At the ωB97M-V//ωB97X-D3(BJ) level, the gas-phase dissociation Y(iPr)Cl2⁺ → Y(iPr)Cl⁺ + Cl (remark: not checked against measurements) shows an energy change on dissociation at 0 K of 3.37 eV.
According to HISS, a pair made of an O vacancy defect and N at the O position in monoclinic HfO2 [P2_1/c] (3-fold Hf-coordinated O site (mean distance 2.08 Å) and 3-fold Hf-coordinated O site (mean distance 2.08 Å), total magnetic moment 0 μB for q = +3 and 1 μB for q = +2, metastable configuration for q = +3) (remark: a lower electronic state was found; one charge is never the lowest (negative U); one vibration describes it poorly; such values missed their lab check) has a S (q = +3, from the q = +2 geometry) of 37, a ħω_eff, charge state q = +3, along the +3/+2 configuration coordinate of 66 meV, a S (q = +2, from the q = +3 geometry) of 99 and a ħω_eff, charge state q = +2, along the +3/+2 configuration coordinate of 38 meV.
At the rev-vdW-DF2 level, the reaction Ir(MeCp)(chd)* → Ir(MeCp)* + chd* on Ir(211) precovered with 5.5 H per nm² (1.82 nm² cell, chd: 1,3-cyclohexadiene) (remark: this method missed its lab check on clean surfaces' barriers; an adsorbate's ring lies on the surface, and has nearly left its metal) shows a barrier height from the adsorbed reactant to the transition state of 0.35 eV.
At the DFT-r2SCAN level, an O atom (bonded to 3 Ga; 3.93 Å from the defect) at an O vacancy (charge +2; the missing O was bonded to 2 Ga and 1 Zn; nearest metals Zn at 1.9 Å, Ga at 1.9 Å, Ga at 3.0 Å, Zn at 3.3 Å and Ga at 3.5 Å) in a-GaZnO (Ga:Zn = 2:1) (remark: such values missed their lab check; a learned potential made the glass) shows a C_Q(¹⁷O) of 5.06 MHz and an asymmetry parameter η of the electric field gradient tensor of 0.57.
According to DFT-r2SCAN, an O atom (neighbours Ga at 1.87 Å (which has 4 O), Zn at 2.03 Å (4 O), In at 2.06 Å (3 O), Zn at 2.17 Å (4 O); 3.27 Å from the defect) at an O vacancy (charge +2; the missing O was bonded to 2 In and 2 Zn; nearest metals In at 2.4 Å, In at 2.4 Å, Zn at 2.6 Å, Zn at 3.4 Å and Zn at 3.5 Å) in In-Ga-Zn oxide (amorphous, 2:1:3 metal atomic ratio) (remark: not checked against measurements; a learned potential made the glass; without the cell's charged background, about 0.2 eV higher per unit of positive charge; with the core hole its sign may differ) has an initial-state O 1s binding energy relative to the average for oxygen in the defect-free film of 1.29 eV and an O 1s binding energy shift in the initial-state approximation, relative to the same atom without the defect of 0.62 eV.
At the HSE06 (relaxed in HSE06) + transition-state theory with r²SCAN prefactors level, H interstitial defect in a low-density amorphous InGaZnO4 network (4.75 g cm⁻³) (remark: a learned potential made the glass; the activation energy is too high, to judge by measurements) shows a sample-to-sample σ of the diffusion activation energy E_a(D), charge +1, temperature range 100–400 °C of 0.28 eV.
According to r²SCAN on HSE06 geometries, a pair made of interstitial N and Y at the Al position in AlN (charge +1, spin 1, about C1 symmetry, nucleus: Al with 5 N at 1.85 to 2.30 Å, 2.3 Å from the atom with the most spin) (remark: the isotropic part lacks core polarization) has a ²⁷Al isotropic hyperfine coupling constant of 6.46 MHz and an axial part b of the aluminum-27 hyperfine interaction (A∥ = A_iso + 2b) of 2.17 MHz.
According to harmonic transition-state theory on RPBE//rev-vdW-DF2, Si3H8* dissociation to SiH3SiH2SiH2* + H* over Si-precovered, Si-terminated NbSi2(10-12) (13.7 adatoms/nm²) (surface cell area 1.53 nm²) (remark: the layer has a lower arrangement that the search missed; the reactant is unbound in this method, so this means little) has a lg(k_fwd/s⁻¹) at 200 °C of 4.0, a lg(k_fwd/s⁻¹) at 300 °C of 5.3 and a lg(k_fwd/s⁻¹) at 400 °C of 6.3.
According to DFT-HSE06, a pair made of Al at the Si position and Al at the Si position in 4H-CSi [P6_3mc] (4H polytype, charge 0, spin 1, on the quasi-cubic site of Si and the quasi-cubic site of Si, about Cs symmetry, nucleus: Si with 4 C at 1.86 to 1.89 Å, 3.57 Å from the atom with the most spin, mean of 2 alike) (remark: the ground state is unsure; probably depends on the cell's size) has a spin density integrated over the atom's Voronoi cell of 0.000 electrons, a site-projected net spin of s character (PAW sphere) of -0.002 electrons, a local p-channel spin population (PAW-sphere projection) of -0.002 electrons and an integrated d spin density inside the atomic PAW sphere of 0.005 electrons.
At the r²SCAN ΔSCF on r²SCAN+rVV10 geometries level, an O atom (in Cl2MoO2; bonded to Mo, and to 2 Ti of the surface) of reacted MoO2Cl2 (turned into Cl2FMoO2 (with F from the slab, on F and Ti)) on anatase TiO2(101) fluorinated to 5.2 terminal and 5.2 bridging F per nm² (coverage 0.86 × 10¹⁴ cm⁻²) (remark: its lab check passed, but had no case like this; other products may be lower) shows an O 1s BE (vs. E_vac of the adsorbate-free surface, one-point calibration to experiment) of 537.48 eV, an O 1s binding energy shift relative to the substrate peak of 0.14 eV, an initial-state contribution to the O 1s core-level shift relative to the substrate peak of 0.02 eV and a ΔBE_final(O 1s) vs. substrate peak of 0.12 eV.
At the HISS level, a Si dangling bond (backed by three N) with added SH near the interface of Si3N4 on the polar faces of GaN (5.1 Å into the amorphous Si3N4 from interface 2, the N face, (000-1), of GaN against Si3N4) (remark: one site in one model; a lower structure may be missing; the passivant also bonds to other atoms; its rebonding leaves an atom further out short of a bond; its depth differs with its charge; the same calculation in HSE06 missed its lab check) shows a defect transition level (+2/0) above E_V of GaN of 2.30 eV.
According to HSE06-D3(BJ)//r²SCAN+rVV10, the reaction O-SiMe3* + Ti(OiPr)4 → O-Ti(OiPr)3* + SiMe3(OiPr) (inhibitor's displacement; following O-H* + SiMe3(NMe2) → O-SiMe3* + HNMe2; the grafted Si is bonded to one O of the surface) on low-cristobalite SiO2(101) with 4.9 single silanol groups per square nanometre (1.63 nm² surface cell) (remark: not checked against measurements; a higher saddle may lie on the way; a lower path may exist) has a forward reaction barrier from the adsorbed state of 2.33 eV, a transition-state energy relative to the separated reactants of 0.80 eV, an E_a,rev (from adsorbed products) of 1.68 eV and an energetic span δE, max(E_j − E_i) with state j after state i, desorption included of 2.33 eV.
At the CCSD(T)//ωB97X-D3(BJ) level, the gas-phase reaction HfCl2I2 + HI → HfClI3 + HCl (remark: the same calculation in ωB97M-V missed its lab check on activation energies; its basis overbinds saddles with such heavy atoms, so the barrier is probably too low) shows an enthalpic barrier at 298 K from infinitely separated reactants along the singlet reaction path of 36.1 kJ mol⁻¹.
At the r²SCAN-D4/SMD//B3LYP-D4 level, the cleavage by aqueous HCl of the Ge–N bond in a GeF3-NHGe(OH)3 cluster modeling the oxidized surface of germanium nitride (3 extra explicit H2O, [preassociated etchant] = 1 M, associative mechanism) (remark: this method missed its lab check; in ωB97M-V/SMD it lies below a neighboring minimum, so is no barrier from that side) shows an activation free energy from the separated reactants to the first transition state (Ge–Cl bond formation) at 25 °C of 15.2 kJ mol⁻¹ and a ΔG(TS4) vs. separated reactants (H transfer, 25 °C) of -66.6 kJ mol⁻¹.
According to PBEsol on r²SCAN geometries, the recoil ejection of AlF2 from the surface of initially bare Al(110), then modified (added F: 4.4 per nm²) (kick along the outward normal to the group AlF2 as a whole, which has 2 Al-F bonds to the surface and whose Al lies 1.43 Å below the highest atom, 0.90 nm² cell at 0 K) (remark: the same calculation in r2SCAN missed its lab check on differences between elements' cohesive energies) has an energy cost of removing a neutral AlF2 group with both fragment and surface held rigid of 4.21 eV.
According to optB86b-vdW on r²SCAN geometries, Rh diffusion via vacancies in AlRu [Pm-3m] (substituting for Ru, as a complex with a vacant Ru site) (remark: the same calculation in r2SCAN missed its lab check) has a diffusion activation energy at constant vacancy concentration of 2.13 eV.
According to G0W0@ωB97X-D3(BJ)//ωB97X-D3(BJ), gaseous Ir(acac)(chd) (name: (acetylacetonato)(1,3-cyclohexadiene)iridium) (remark: not checked against measurements) has a negative of the energy of occupied level 1 relative to vacuum, counted from the highest, degenerate levels grouped of 7.1 eV, a negative of the energy of occupied level 2 relative to vacuum, counted from the highest, degenerate levels grouped of 7.6 eV, a negative of the energy of occupied level 3 relative to vacuum, counted from the highest, degenerate levels grouped of 8.3 eV, a negative of the energy of occupied level 4 relative to vacuum, counted from the highest, degenerate levels grouped of 9.0 eV, a negative of the energy of occupied level 5 relative to vacuum, counted from the highest, degenerate levels grouped of 10.6 eV and a negative of the energy of occupied level 6 relative to vacuum, counted from the highest, degenerate levels grouped of 10.8 eV.
At the DFT-r2SCAN level, AlNTi2 [P6_3/mmc] (Mₙ₊₁AXₙ structure, (10-10) plane sheared along [-12-10], remaining stresses relaxed to zero) shows a Cauchy shear stress at 21% shear strain of 21.3 GPa, a Cauchy shear stress at 24.5% shear strain of 22.2 GPa, a Cauchy shear stress at 26.2% shear strain of 22.1 GPa and a Cauchy shear stress at 28% shear strain of 20.8 GPa.
At the r²SCAN+rVV10//rev-vdW-DF2 level, SiH3SiHSiH3 adsorbed on Ni/Si-terminated NiSi(111) precovered with 1.9 (EtCp) per nm² (surface cell area 1.54 nm²) (remark: the same calculation in rev-vdW-DF2 missed its lab check on clean surfaces) shows a formation energy (reference species: SiH4(g), H2(g)) of -1.20 eV.
According to transition-state theory on RPBE with PBEsol's prefactor, a single Pd adatom on Rh(110) (remark: the same calculation in r2SCAN+rVV10 missed its lab check on barriers) has a site-to-site jump frequency per path along the easiest direction at 25 °C of 5300 s⁻¹, a site-to-site jump frequency per path along the easiest direction at 100 °C of 280000 s⁻¹, a site-to-site jump frequency per path along the easiest direction at 250 °C of 2.5e+07 s⁻¹ and a site-to-site jump frequency per path along the easiest direction at 400 °C of 3.1e+08 s⁻¹.
According to HSE06 on r²SCAN geometries, BAs (space group F-43m) doped with Si to 2.3×10²¹ cm⁻³ (6.25% substitution of As) (periodically repeated neutral dopants, lattice constants fixed at the undoped r2SCAN values, no SOC) (remark: this method missed its lab check) has a hole optical effective mass of 0.381 m_0 and a Drude plasma frequency of 2.87 eV.
At the DFT-r2SCAN level, an ordered substitutional alloy with Ti occupying 1/16 of the Mo sites in Mo [Im-3m] (uncharged Mo15Ti ordered cell, symmetry Pm-3m, pulled along [100] under uniaxial stress) shows a transverse strain along [010] at 1% tensile strain of -0.3 %, a transverse strain along [010] at 2.5% tensile strain of -0.6 %, a transverse strain along [010] at 5% tensile strain of -1.3 %, a transverse strain along [010] at 7.5% tensile strain of -1.8 %, a transverse strain along [010] at 10% tensile strain of -2.4 % and a transverse strain along [010] at 12.5% tensile strain of -3.2 %.
At the harmonic transition-state theory on RPBE//rev-vdW-DF2 level, loss of one H atom from adsorbed C2H6 to the surface, forming C2H5* and H*, on Si-terminated Mo5Si3(110) (remark: the barrier may be too low, as DFT didn't follow the whole path; the reactant is unbound in this method, so this means little) shows a lg(k_fwd/s⁻¹) at 200 °C of -2.6, a lg(k_fwd/s⁻¹) at 300 °C of -0.3 and a lg(k_fwd/s⁻¹) at 400 °C of 1.3.
At the r²SCAN+rVV10//rev-vdW-DF2 level, the RhCl(CO)2 adsorbate on the RhAl(110) slab with mixed Al–Rh termination and a pre-existing adlayer of 4.0 C2H5 units per nm² (surface cell area 1.01 nm²) (remark: the same calculation in rev-vdW-DF2 missed its lab check on clean surfaces; an adsorbed state may be short-lived; it may split as it lands) shows a change in adsorption energy relative to the clean surface (positive = weaker binding) of 0.18 eV.
According to a mean-field microkinetic model on r²SCAN+rVV10//rev-vdW-DF2 (worse than guessing on published processes), thermal ALD of Ni2Al3 on Al-terminated Ni2Al3(10-11) from Ni(dmap)2, then Al(N(CH3)2)3, then H2 (doses: 10 Pa for 2 s then 100 Pa for 10 s then 100 Pa for 10 s, with 5 s purges, dmap: 1-dimethylamino-2-propoxide) (remark: this model missed its lab check; growth from the precursor alone may be false; the precursor already loosens a ligand as it lands; the model has no sink for the precursor's carbon, so any that stays limits growth; saturation is unsure, as dense layers rebuild the surface; self-limited growth, off the film's composition, with solid C favoured; not yet steady) has a net growth per cycle (GPC) of Al at 300 °C of 0.022 atoms/nm², a net growth per cycle (GPC) of Ni at 300 °C of 6.2 atoms/nm², a net growth per cycle (GPC) of Al at 400 °C of 0.074 atoms/nm² and a net growth per cycle (GPC) of Ni at 400 °C of 0.32 atoms/nm².
At the r²SCAN with HSE06 band edges level, Co at the Al position in AlGa3P4 [P-43m] (atomically ordered alloy) (remark: this method missed its lab check on levels) shows a zero-phonon energy for electron capture at a centre of charge 0 of 1.66 eV, a Franck-Condon shift d_FC for capture of an electron by a center of charge 0 of 0.26 eV, an average vibrational quantum for electron capture by a centre of charge 0 of 34 meV, a lower bound on the HR factor for electron capture at charge 0 of 7.6, a classical electron capture barrier ΔE_b (initial charge 0) of 1.92 eV and an emission linewidth at room temperature for electron capture by the 0 charge state of 0.29 eV.
At the r²SCAN on HSE06 geometries level, a pair made of an interstitial H atom and B at the Ga position in AsGa (charge 0, spin 1/2, about C3v symmetry, nucleus: B with 1 H at 1.23 Å and 3 As at 2.12 Å, part of the defect, 3.25 Å from the atom with the most spin) (remark: in a test radical the isotropic part was over 25% off the all-electron value) shows a ¹¹B Fermi contact term A_iso of 112 MHz and a dipolar hyperfine coupling T of ¹¹B (A∥ = a_iso + 2T) of 12.4 MHz.
At the HSE06-D3(BJ)//r²SCAN+rVV10 with a ωB97M-V cluster correction level, the etch step (*Si)SiF3 + F(g) → *Si• + SiF4(g) (F• breaking the last Si-Si back bond) on Si(111) whose top-layer Si atoms each carry one H (1.15 nm² surface cell) (remark: not checked against measurements; its electronic state is in doubt) shows an energy of reaction from the isolated reactants to the adsorbed products, without desorption of -3.85 eV and an E_des(product) of 0.24 eV.
At the HISS level, the Ga_As substitutional defect near the Al2O3/In0.5Ga0.5As(110) interface (In0.5Ga0.5As side of interface 1 (upper (110) face, against Al2O3), 3.1 Å deep, coordinated by 2 Ga + 2 In) (remark: one site in one model; the same calculation in HSE06 missed its lab check) shows a U_eff = E(q+1) + E(q−1) − 2E(q) at q = +1 of -0.29 eV, a U_eff = E(q+1) + E(q−1) − 2E(q) at q = 0 of 0.91 eV and a U_eff = E(q+1) + E(q−1) − 2E(q) at q = -1 of 0.01 eV.
At the DFT-r2SCAN level, a pair made of interstitial O and Hf at the Y position in cubic O3Y2 [Ia-3] (defect charge -1, Y site with CN = 6, host d(Y–O) = 2.25–2.33 Å) (remark: such values missed their lab check, which had only other elements) shows an yttrium 3d initial-state chemical shift in binding energy, referenced to the perfect lattice and averaged over the 2 atoms in the lower-valued of 2 distinct sets lying 2.8 Å from the centre of the defect of -0.30 eV, an initial-state Y 3d core-level shift (CLS, binding-energy scale) from pristine bulk for one atom in the shell 2.8 Å from the defect center, higher in value of the shell's 2 site classes of -0.21 eV, an initial-state chemical shift of the Y 3d binding energy with respect to the defect-free host, averaged over 2 atoms located 3.7 Å from the center of the defect of -0.24 eV and an initial-state Y 3d core-level binding energy shift relative to the pristine crystal for an atom 5.4 Å from the defect center of -0.41 eV.
According to PBEsol ΔSCF on HSE06 geometries, an O atom (bonded to 3 Si at 1.75 to 1.76 Å; 4.2 Å from the defect's centre; 3.1 Å into the amorphous SiO2 from the interface at the Si face (0001) of 4H-SiC) at an O vacancy (charge +1; spin moment 1 μB; 5.4 Å into the amorphous SiO2 from the interface at the C face (000-1) of 4H-SiC) in a stack of nitrided SiO2 on the 4H-SiC{0001} faces (remark: atoms' shifts narrowly missed their lab check; one small model of the interface; the carrier is trapped on other atoms nearby) has a screening contribution to the O 1s binding-energy shift with respect to the average inside the a-SiO2 without the defect of -0.57 eV.
According to DFT-r2SCAN, Cd-doped AlP (F-43m, 7.6×10²⁰ cm⁻³, 3.12% of Al sites substituted) (neutral dopants in a periodic supercell, undoped r2SCAN lattice parameters) (remark: not checked against measurements) has a mean stress-free linear lattice strain of 0.217 %, a fractional lattice constant change divided by dopant number density of 2.86 Å³ and a calculated ΔE_g from dopant-induced strain only of 0.012 eV.